Calculated properties

## SiO<sub>2</sub> on InGaZnO<sub>4</sub> (both amorphous), O atom (bonded to 2 Ga at 1.94 to 2.12 Å, 1 Zn at 2.05 Å and 1 In at 2.18 Å; 6.6 Å into the amorphous InGaZnO4 from the interface) in a stack
HSE06 ΔSCF results
remark: atoms' shifts narrowly missed their lab check; one small model of the interface
O 1s CLS vs. mean BE inside a-InGaZnO<sub>4</sub>: 0.30 eV

## amorphous In-Ga-Zn-O (In:Ga:Zn = 1:3:2), Ga atom (bonded to 4 O; 3.97 Å from the defect) at interstitial H (charge -1; as H on metal; nearest metals Zn at 1.6 Å, Ga at 2.2 Å, Zn at 2.7 Å, Ga at 2.9 Å and In at 3.0 Å)
HSE06 on r2SCAN geometries results
remark: such values missed their lab check; a learned potential made the glass; usually not the lowest form at this charge
⁷¹Ga quadrupolar coupling constant C_Q: -21.5 MHz

## reduced-density amorphous InGaZnO<sub>4</sub> (ρ = 5.24 g cm⁻³), Ga atom (neighbours O at 1.87, 1.90, 1.90, 1.94 and 1.98 Å; nearest metal Ga at 2.69 Å; 4.98 Å from the defect) at an O vacancy holding one H (charge 0; as H on metal; the missing O was bonded to 1 In, 1 Ga and 1 Zn; nearest metals Ga at 1.9 Å, Zn at 2.3 Å, In at 2.3 Å, Zn at 2.7 Å and In at 3.2 Å)
HSE06 on r2SCAN geometries results
remark: not checked against measurements; a learned potential made the glass; it may ionize in a larger cell; this method's Ga and In couplings were 30 to 70% too small in two measured radicals; the isotropic part lacks core polarization; this form is never the stable one in HSE06
isotropic ⁶⁹Ga hyperfine interaction A<sub>iso</sub>: 68.2 MHz
⁶⁹Ga hyperfine tensor eigenvalue closest to zero: 65.2 MHz
intermediate-magnitude principal component of the gallium-69 hyperfine interaction: 65.6 MHz
largest-magnitude ⁶⁹Ga A-tensor principal component: 73.8 MHz

## Ru<sub>2</sub>Al<sub>3</sub> (space group No. 139), randomly distributed Al_Ru substitutional defects, concentration 8% on the ruthenium sublattice, 3.0 per 100 sites overall
r2SCAN on PBEsol geometries results
approximate relative contribution of aluminum to the PDOS at E<sub>F</sub>: 13 %
approximate relative contribution of ruthenium to the PDOS at E<sub>F</sub>: 87 %

## Hf<sub>0.5</sub>Zr<sub>0.5</sub>O<sub>2</sub>:Y (Pca2₁, 6.25% cation-site substitution, 1.56% of O sites vacant for charge balance), in-plane cell vectors of the polar phase's (001) plane scaled by 0% biaxial strain, own orientation of lowest energy, one special quasi-random Hf<sub>15</sub>Zr<sub>15</sub>Y<sub>2</sub>O<sub>63</sub> cell
PBEsol results
remark: not checked against measurements
shortest lattice parameter of the pseudocubic cell: 5.050 Å
second-longest pseudocubic lattice parameter: 5.084 Å
longest pseudocubic axis: 5.253 Å

## N2H4 adsorbed on hydroxylated monoclinic HfO2(-111), with 2.3 terminal OH and 2.3 bridging OH per nm², coverage 0.76 per nm², intact
r2SCAN+rVV10 results
remark: not checked against measurements
adsorbate binding energy E<sub>b</sub> (more negative = stronger binding): -1.75 eV

## GaN(0001) with 75% of the surface Ga atoms terminated by OH and 25% by H<sub>2</sub>O, after adsorption of 5.7 HF/nm², cell area 1.05 nm²
r2SCAN+rVV10 results
remark: a rebuilt layer, which a real surface needn't reach; the polar slab has an unscreened field; the starting surface has a lower form
pre-modification mean Bader charge, lifted surface O bonded to 1 added H: -1.26 e
Bader charge after modification (mean), lifted surface O bonded to 1 added H: -1.24 e

## unimolecular decomposition of the free NH<sub>2</sub>I cation to H + NHI⁺
ωB97M-V//ωB97X-D3(BJ) results
remark: not checked against measurements; a ground state's spin is unsure
dissociation energy at 0 K: 4.73 eV